Simulation summary

formula  case  theory  remark  result
pristine Rh(111) surface  reaction AlHMe2 → AlMe2* + H* (dissociative adsorption), 0.99 nm² cell  r²SCAN+rVV10  not checked against measurements; other bonds change too; r2SCAN+rVV10's magnetism here may be an artefact  E(product) − E(separated reactants) -3.49 eV
the reaction Ru(chd)(CO)3* → Ru(chd)(CO)2* + CO* on Ru(10-15)  chd: 1,3-cyclohexadiene  RPBE//rev-vdW-DF2  this method puts whole depositions too far uphill  surface reaction energy ΔE, each adsorbate in its own cell -1.49 eV
organosilicate glass (SiCOH) with two methyl groups to three Si (modelled as Si27C18O45H54)  reaction Si-O + CH3OH → Si-OCH3 + H-O of one molecule with one Si-O bond, lowest found in a search over such bonds  r²SCAN+rVV10  this method missed its lab check on reaction energies; the glass is a bond-switching model  ΔE$_r$ with respect to the isolated gas molecule and the empty glass host (exothermic if < 0) -0.57 eV
elementary step SiBrCH₃* + * → SiCH₃* + Br* on tetragonal MoSi₂(112) with Si termination  -  rev-vdW-DF2  not checked against measurements; the surface itself rearranges  surface reaction energy ΔE, each adsorbate in its own cell -0.31 eV
non-crystalline Al$_2$O$_3$ with 7.2 surface OH groups per square nanometer  reaction OH* + PhSH → SPh* + H2O (PhSH = benzenethiol), 1.11 nm² cell  ωB97M-V//r²SCAN+rVV10  not checked against measurements; one patch of a glass that a learned potential made; the slab has a lower form  energy change of reaction from isolated reactants to adsorbed products -0.54 eV; energy of the separated products relative to the separated reactants -0.07 eV; ΔE, separated reactants → separated products, annealed surface -0.22 eV; desorption energy of the gaseous by-product 0.47 eV
pristine Mo(110)  reaction MoO2Cl2 → MoOCl2* + O* at a full inhibitor layer of pyrrole (bound by pyrrole → C4H4N* + ½ H2; 4.6 per nm²), 1.54 nm² cell  rev-vdW-DF2//r²SCAN+rVV10  not checked against measurements; includes a rearrangement of the surface; the inhibitors move aside, over an unknown barrier  energy change of reaction from isolated reactants to adsorbed products -1.52 eV
bare Cu(111)  reaction [I]* + Hf(NMe2)4 → NMe2* + [I]Hf(NMe2)3 (Hf(NMe2)4 = tetrakis(dimethylamido)hafnium) at a full inhibitor layer of iodoethane (bound by EtI → C2H5* + I*; 2.7 per nm²), 1.48 nm² cell  optB88-vdW//r²SCAN+rVV10  not checked against measurements  energy of the separated products relative to the separated reactants 0.73 eV
dissociation of adsorbed HCHO into adsorbed CH$_2$ and O on Ni/Si-terminated NiSi(010) (b < a < c setting)  -  optB88-vdW//rev-vdW-DF2  not checked against measurements  surface reaction energy ΔE, each adsorbate in its own cell -1.05 eV
Si(111):Cl with one Cl per top Si  etch step (*Si)SiCl3 → *SiCl + SiCl2(g) (SiCl2 leaving; once the site has reacted with 2 HCl), 1.15 nm² cell  HSE06-D3(BJ)//r²SCAN+rVV10  not checked against measurements; includes the strain of a crowded layer  energy change of the surface reaction up to the adsorbed products, without desorption 0.13 eV
dissociation of adsorbed MoNI$_3$ into adsorbed MoNI$_2$ and I on Mo/N-terminated β-Mo$_2$N(001)  -  RPBE//rev-vdW-DF2  this method puts whole depositions too far uphill; the program warned about an electronic state  surface reaction energy ΔE, each adsorbate in its own cell -0.42 eV
dissociation of adsorbed SiCl$_3$N(CH$_3$)$_2$ into adsorbed SiCl$_2$N(CH$_3$)$_2$ and an adsorbed Cl atom on Si-terminated PtSi(011) (axes b < a < c)  -  rev-vdW-DF2  not checked against measurements  surface reaction energy ΔE, each adsorbate in its own cell -1.48 eV
methylated a-SiO$_2$ slab modeling SiOCH, bearing 2.8 Si-CH$_3$ groups and 1.4 OH groups per nm²  reaction tBuCOOH → C5H10O2(CH3)* (in which the surface's Si-C bond parts, with what it took from the surface in brackets; tBuCOOH = pivalic acid), 1.45 nm² cell  optB88-vdW//r²SCAN+rVV10  not checked against measurements; one patch of a glass that a learned potential made; the slab may have a lower form  energy change of reaction from isolated reactants to adsorbed products -0.87 eV
reaction Hacac* → acac* + H* on Al/Rh-terminated RhAl(110)  Hacac: acetylacetone (enol), acac: acetylacetonate  RPBE//rev-vdW-DF2  not checked against measurements  surface reaction energy ΔE, each adsorbate in its own cell -0.61 eV
pristine W(110)  reaction HfCp(NMe2)3 → Hf(NMe2)3* + C5H5* (HfCp(NMe2)3 = (cyclopentadienyl)tris(dimethylamido)hafnium), 1.13 nm² cell  optB88-vdW//r²SCAN+rVV10  not checked against measurements  energy change of reaction from isolated reactants to adsorbed products -2.95 eV
SiHI$_2$(ads) → SiI$_2$(ads) + H(ads) on Si-terminated CoSi$_2$(111)  -  rev-vdW-DF2  not checked against measurements  surface reaction energy ΔE, each adsorbate in its own cell -0.21 eV
AlN(0001) with 3/4 ML NH$_2$ and 1/4 ML NH$_3$ on the top-layer Al atoms  reaction N-H* + HfCp(NMe2)3 → N-Hf(NMe2)3* + CpH (HfCp(NMe2)3 = (cyclopentadienyl)tris(dimethylamido)hafnium), 1.00 nm² cell  r²SCAN+rVV10  not checked against measurements; other bonds change too; the polar slab has an unscreened field  energy of the separated products relative to the separated reactants 0.68 eV
CH$_3$CH$_2$CH$_2$(ads) → CH$_3$CH$_2$CH(ads) + H(ads) on Si-terminated Mo$_3$Si(110)  -  r²SCAN+rVV10//rev-vdW-DF2  not checked against measurements  surface reaction energy ΔE, each adsorbate in its own cell 0.70 eV
surface reaction Ti(NH)I_ads → Ti(NH)_ads + I_ads on TiN(100), N/Ti termination  -  rev-vdW-DF2  this method puts whole depositions too far uphill  surface reaction energy ΔE, each adsorbate in its own cell 1.29 eV
bare Pt(111)  reaction MoO2Cl2 → MoO2Cl* + Cl* at a full inhibitor layer of trimethoxy(propyl)silane (bound by Si(nPr)(OMe)3 → SiC6H15O3* + ½ H2; 1.8 per nm²), 1.67 nm² cell  optB88-vdW//r²SCAN+rVV10  not checked against measurements  energy change of reaction from isolated reactants to adsorbed products -1.03 eV
pristine Ir(111)  reaction H2 → H* + H*, 1.02 nm² cell  rev-vdW-DF2//r²SCAN+rVV10  not checked against measurements  energy change of reaction from isolated reactants to adsorbed products -0.72 eV
CH$_3$C(C)O(ads) → CH$_3$CC(ads) + O(ads) on Al-terminated RuAl(100)  -  optB88-vdW//rev-vdW-DF2  not checked against measurements  surface reaction energy ΔE, each adsorbate in its own cell 0.21 eV
NH$_3$(ads) → NH$_2$(ads) + H(ads) on Al-terminated Al$_3$Ta(110)  -  r²SCAN+rVV10//rev-vdW-DF2  not checked against measurements  surface reaction energy ΔE, each adsorbate in its own cell -0.25 eV
COH* -> CO* + H* on γ-TiAl(110) with Al termination  -  optB88-vdW//rev-vdW-DF2  not checked against measurements  surface reaction energy ΔE, each adsorbate in its own cell -0.94 eV
WOCl$_3$* → WOCl$_2$* + Cl* on the Si-terminated tetragonal WSi$_2$(112) surface  -  optB88-vdW//rev-vdW-DF2  this method puts whole depositions too far uphill; the surface itself rearranges  surface reaction energy ΔE, each adsorbate in its own cell -0.74 eV